Task: estimate the r2SCAN result for CoFe₂ (space group P2₁/m).
Answer: N_3d(EF) of Fe in states/(eV·Fe atom) 0.28 and N_3d(EF) of Co in states/(eV·Co atom) 0.28

Q: What does r2SCAN give for Sr3Pd2Al2 (space group Pbcm)?
A: The N_4d(EF) of Sr in states/(eV·Sr atom) is 0.45, the N_4d(EF) of Pd in states/(eV·Pd atom) is 0.15 and the N_3p(EF) of Al in states/(eV·Al atom) is 1.04.